When an O atom (bonded to 1 Ga and 3 Zn at 1.86 to 2.16 Å) in low-density amorphous structure of InGaZnO₄ at 5.53 grams per cubic centimetre (melt-quench model no. 5, without defects) is calculated with r2SCAN with semicore states (remark: such values missed their lab check; a learned potential made the glass), the quadrupole coupling C_Q of ¹⁷O is 3.80 MHz.